Simulation summary

| Crystal | Symmetry | System | Functional | Remark | Result |
|---|---|---|---|---|---|
| AlAs₄In₃ | P-43m | Cuᵢ center, an ordered alloy | DD-RSH-CAM + a hydrogenic model with r2SCAN's band mass | a lower state may be missing; spin-orbit coupling matters here, and is left out; less sure for a partly filled d or f shell; this method missed its lab check | transition level above valence band (+1/0) 1.15 eV; transition level below conduction band (+1/0) 0.00 eV |
| β-Si3N4 | P63/m | interstitial H next to interstitial O, net spin 0 μB at charge +1 and 1 μB at charge 0 | HSE06 hybrid DFT | one charge is never the lowest (negative U) | transition level above valence band (+1/0) 1.25 eV; transition level below conduction band (+1/0) 4.51 eV |
| HfO₂ (hafnium oxide) | Pca2₁ | Zr_Hf center | G0W0 from r2SCAN + r2SCAN relaxation energies | less sure for a partly filled d or f shell; the carriers may be the host's own; a charge may not be stable; the host's gap may be too narrow; not converged with the cell's size; not checked against measurements | transition level above valence band (0/-4) 5.79 eV |
| HfZrO₄ (HZO) | P-1 | Mg_Zr center, an ordered alloy | HSE06 hybrid DFT | a charge may not be stable; the host's gap may be too narrow | transition level above valence band (+2/+1) 0.26 eV; transition level below conduction band (+2/+1) 5.19 eV |
| zinc blende aluminum phosphide | F-43m | Hᵢ center | G0W0 from r2SCAN + r2SCAN relaxation energies | not converged with the cell's size; not checked against measurements | transition level above valence band (+1/-1) 1.55 eV |
| Co substituting for Se in free-standing monolayer 2H-WSe₂ | - | - | rev-vdW-DF2 | such values missed their lab check | transition level above valence band (+1/0) -0.12 eV; transition level below conduction band (+1/0) 1.72 eV; transition level relative to the vacuum level (+1/0) -5.44 eV; transition level above valence band (0/-1) 1.49 eV; transition level below conduction band (0/-1) 0.11 eV; transition level relative to the vacuum level (0/-1) -3.82 eV |
| oxygen interstitial defect in a-In-Zn-O, In/Zn = 1/5 | - | at a site where it rests at charge 0 as a peroxide ion, with O bonded to Zn at 1.99 Å, In at 2.21 Å, and O bonded to Zn at 2.03 Å, In at 2.20 Å, In at 2.47 Å | r2SCAN meta-GGA | a learned potential made the glass; not checked against measurements, and a related check on crystals missed; one site in one model | transition level above valence band (0/-2) 0.45 eV |
| 4H-silicon carbide | P6₃mc | Moᵢ center | r2SCAN with HSE06 band edges | a lower state may be missing; less sure for a partly filled d or f shell; the host's gap may be too narrow | transition level above valence band (+2/+1) 1.03 eV; transition level below conduction band (+2/+1) 2.10 eV; transition level above valence band (+1/0) 1.98 eV; transition level below conduction band (+1/0) 1.16 eV |
| monoclinic arsenic triselenide | P2₁/c | Sn_Se center, on the 4e site with 2 As neighbours at a mean 2.41 Å | DD-RSH-CAM | - | transition level above valence band (+2/0) 0.85 eV; transition level below conduction band (+2/0) 1.34 eV |
| nitrogen incorporated in place of oxygen in an amorphous InGaZnO₄ network quenched at 3 kelvin per picosecond | - | at an O site originally bonded to Zn at 1.98 Å, In at 2.15 Å, In at 2.17 Å, In at 2.19 Å | r2SCAN meta-GGA | a learned potential made the glass; not checked against measurements, and a related check on crystals missed; one site in one model | transition level above valence band (+1/-1) 0.82 eV |
| m-zirconia | - | Cl_O–Hᵢ complex, in its lowest form at each charge | DD-r2SCAN | not checked against measurements | transition level above valence band (0/-1) 5.41 eV; pressure coefficient of the transition level's height above the valence band (0/-1) 21 meV/GPa; pressure coefficient of the transition level's depth below the conduction band (0/-1) -19 meV/GPa |
| Al₃N₄Y | Cm | Mo_Y center, an ordered alloy | DD-RSH-CAM | less sure for a partly filled d or f shell | transition level above valence band (+3/+2) 1.35 eV; transition level below conduction band (+3/+2) 2.92 eV; transition level above valence band (+2/+1) 2.25 eV; transition level below conduction band (+2/+1) 2.02 eV; transition level above valence band (+1/0) 3.41 eV; transition level below conduction band (+1/0) 0.86 eV |
| alpha-aluminum fluoride | - | Fe_Al center | DD-RSH-CAM | less sure for a partly filled d or f shell; the host's gap may be too wide; this method missed its lab check | transition level above valence band (0/-1) 10.39 eV; transition level below conduction band (0/-1) 5.13 eV |
| 2H-molybdenum disulfide | P6₃/mmc | Sr_Mo center | G0W0 from r2SCAN + r2SCAN+rVV10 relaxation energies | a lower state may be missing; a doubtful quasiparticle; not converged with the cell's size; not checked against measurements | transition level above valence band (-1/-2) 0.92 eV |
| ScAl7N8 | Cm | interstitial Ru, an ordered alloy | HSE06 hybrid DFT | a lower state may be missing; not converged with the cell's size; less sure for a partly filled d or f shell; a charge may not be stable; the host's gap may be too narrow; this method missed its lab check | transition level above valence band (0/-1) 3.61 eV; transition level below conduction band (0/-1) 1.77 eV |
| Cd on B's site in free-standing monolayer h-BN | - | - | dielectric-dependent range-separated hybrid r2SCAN | such values missed their lab check | transition level above valence band (+1/0) 1.29 eV; transition level relative to the vacuum level (+1/0) -6.56 eV; transition level above valence band (0/-1) 3.48 eV; transition level relative to the vacuum level (0/-1) -4.37 eV |